{"compound": "monoclinic hafnium oxide", "space_group": "P21/c, monoclinic", "system": "osmium substitutional on hafnium (Os_{Hf}), total magnetic moment 3 μB for q = +1 and 2 μB for q = 0", "method": "DFT-HSE06", "remark": "such energies were too low in their lab check", "vertical PL energy, conduction band electron captured by the defect at q = +1 [eV]": 2.21, "E_opt (vertical), electron photoionization to the conduction band from charge 0 [eV]": 3.88}